Computed values

When Ta on Ir's site in amorphous Ir45Ta55 (mean over sites) is calculated with RPBE on r2SCAN geometries (remark: not checked against measurements; a learned potential made the glass; only 1 site gave a value; sites were chosen for an easy hop of the host's atom), the binding energy of the solute–V_Ir pair at neighbouring sites (positive = bound) is -0.23 eV.